Simulation summary

HSE06 gives LaY3C2S2 (R-3m) a V/N of 20 Å3/atom. HSE06 gives In2TiS5 (C2/m) a calculated min. direct gap of 1.84 eV.